Calculated properties

TiH2Se3 (P21) by r2SCAN+D4 -> ρ$_{calc}$ 3.65 g/cm^3, decomposition energy (negative if stable) 48 meV/atom, Fermi-level density of states 0.06 per eV per atom
hexagonal ScNbB$_{4}$ (P6/mmm) by DFT (r2SCAN) -> ħω_p (r²SCAN) 3.79 eV, r2SCAN resistivity of a square wire of width 8 nm at room temperature 31.1 uOhm cm, ρ$_{ph}$(77 K) from Ziman's formula with r2SCAN 0.44 uOhm cm, temperature coefficient of resistivity (TCR) due to electron-phonon scattering at room temperature 0.514 % per K, electron transport lifetime τ$_{tr}$ at room temperature (Drude model, r2SCAN) 36.4 fs, ρ$_{max}$/ρ$_{min}$ over crystal directions in r2SCAN 1.5
ZrIBr (C2/m) by r2SCAN+rVV10 -> E$_{form}$ -1.28 eV/atom
RbC8 (P6/mmm) by DFT (r2SCAN) -> cell volume per atom 13.5 Å3/atom
cubic Na$_{2}$PtH$_{6}$ (Fm$\bar{3}$m) by r2SCAN, averaged at 300 K -> avg. m$_{h}$* 1.17 m_0
trigonal In$_{3}$PS$_{2}$ (P3m1) by r2SCAN+rVV10 -> conduction-band density of states effective mass 0.14 m_0, electron effective mass in the lightest direction 0.09 m_0, maximum directional electron effective mass 0.18 m_0, vertical energy gap from the conduction band edge to the next band up 1.39 eV, hole density-of-states effective mass 0.74 m_0, effective hole mass m$_{h}$* along the direction of smallest mass 0.13 m_0
tetragonal NaZnPS$_{4}$ (I$\bar{4}$) by r2SCAN's bands with HSE06's correction to the gap (with spin-orbit coupling) -> calculated fundamental gap including spin–orbit effects 4.28 eV
orthorhombic scandium oxybromide (Pmmn) by r2SCAN+D4 (remark: or more) -> maximum directional electron effective mass 50 m_0, hole effective mass in the heaviest direction 50 m_0
tetragonal LaBiOSe$_{2}$ (P4/nmm) by DFT (r2SCAN) -> ρ$_{calc}$ 6.85 g/cm^3, decomposition energy (negative if stable) -5 meV/atom, atomisation energy per atom 4.74 eV/atom
delafossite CuInO2 (R-3m) by DFT (r2SCAN) -> ρ$_{calc}$ 6.39 g/cm^3, decomposition energy (negative if stable) 18 meV/atom, atomisation energy per atom 4.32 eV/atom
hexagonal KBeBO$_{3}$ (P6$_{3}$/m) by HSE06, on the structure from r2SCAN+rVV10 -> HSE06 electronic dielectric constant 2.38
hexagonal Sr$_{2}$Mg$_{2}$AgP$_{3}$ (P6$_{3}$/mmc) by DFT (r2SCAN) -> magnetization M 0.00 μB per atom
Sr3Au2O4Cl2 (I4/mmm) by optB86b-vdW -> E$_{form}$ -1.91 eV/atom
TlAuHfTe3 (P21/m) by r2SCAN, of the electrons alone, at long wavelengths -> refractive index (RI) 3.592, optical anisotropy Δn 0.570
marcasite-type copper diselenide by r2SCAN+rVV10 -> spectral bandwidth of optical hyperbolicity 0.00 eV, chroma 10, CIELAB L* 64, CIE a* 1, CIE b* -10, smallest principal plasma frequency ħω_p 4.29 eV
hexagonal K$_{3}$Na$_{2}$LiSb$_{2}$ (P6$_{3}$/mmc) by r2SCAN+rVV10 -> ρ$_{calc}$ 2.42 g/cm^3, atomisation energy per atom 2.05 eV/atom
cubic ScRh$_{2}$Pb (Fm$\bar{3}$m) by DFT (PBEsol) -> cell volume per atom 16.8 Å3/atom
trigonal MgZn$_{5}$O$_{6}$ (P31m), carriers: electrons by PBEsol, with the gap widened to HSE06's -> ion-clamped dielectric constant (E$_{g}$ increased to the HSE06 value) 3.7, ε$_{static}$ (E$_{g}$ widened to the HSE06 value) 8.4
monoclinic GaSn$_{2}$Br$_{5}$ (P2$_{1}$/c) by r2SCAN+rVV10 with independent particles and HSE06's gap -> IPA optical dielectric constant 5.37, photovoltaic efficiency limit for an absorber thickness of 500 nm 4.3 %, α(589 nm) 0.00 per μm
half-Heusler LiAlSi by hybrid DFT (HSE06) -> calculated minimum direct band gap 2.29 eV
Sr2Re3O12Cl (P-1) by DFT (r2SCAN) -> electronic contribution to the dielectric constant 2.63, lowest zone-centre optical mode frequency 30 cm⁻¹, highest Γ-point phonon frequency including LO–TO splitting 1025 cm⁻¹
monoclinic SrCaCdO$_{3}$ (C2/m) by a calculation of effective masses (r2SCAN on HSE06's structure, without spin-orbit coupling) -> avg. m$_{h}$* 1.71 m_0, conduction-band density of states effective mass 0.34 m_0, electron effective mass in the lightest direction 0.33 m_0, maximum directional electron effective mass 0.37 m_0, vertical energy gap from the conduction band edge to the next band up 3.53 eV, hole density-of-states effective mass 3.19 m_0
triclinic Sr$_{3}$OI$_{3}$Br (P$\bar{1}$), temperature: 300 by Boltzmann equation in PET-MAD, on a structure that the potential relaxed and DFT didn't -> wave-like tunneling fraction of κ$_{L}$ at room temperature from the Boltzmann transport equation with a machine learning potential 45 %, 4ph share of the total scattering rate of heat-carrying phonons at room temperature (phonon BTE with an ML potential) 11 %, κ-weighted median phonon MFP (MLIP, BTE, 300 K) 2.7 nm
LaThPbSb (R3m) by DFT (r2SCAN) -> E$_{form}$ -0.99 eV/atom